First-principles data

We ran BEEF-vdW on LuGaO3 (space group Pm-3m) and found that its direction-averaged hole mass m_h (harmonic mean) is 0.832 m_0, its G_Hill is 98.13 GPa, its Young's modulus (Voigt–Reuss–Hill average) is 250.0 GPa, its C11 is 328.9 GPa and its C12 is 111.8 GPa.
When K7AgO4 (space group Imm2) is calculated with r²SCAN (remark: doubtful), the direction-averaged hole mass m_h (harmonic mean) is 4.109 m_0.
When CSe2 (space group Pnma) is calculated with vdW-DF-cx, the direction-averaged hole mass m_h (harmonic mean) is 1.320 m_0.
When Ca4Sn2S3O5 (space group Pm) (+0.5% biaxial strain in the (001) plane) is calculated with WC (remark: doubtful), the direction-averaged hole mass m_h (harmonic mean) is 0.768 m_0.
We ran LDA on Rb2ZnSnTe4 (space group I-42m) (-0.5% uniaxial strain along [001]) and found that its direction-averaged hole mass m_h (harmonic mean) is 0.678 m_0.
We ran r²SCAN on BaMnSb2O8 (space group C2/m) (remark: doubtful) and found that its direction-averaged hole mass m_h (harmonic mean) is 2.323 m_0.
We ran PBEsol on LuAgMo2O8 (space group P-3m1) (remark: doubtful) and found that its direction-averaged hole mass m_h (harmonic mean) is 8.066 m_0.
We ran vdW-DF on LuTeF (space group Cmcm) and found that its direction-averaged hole mass m_h (harmonic mean) is 0.397 m_0.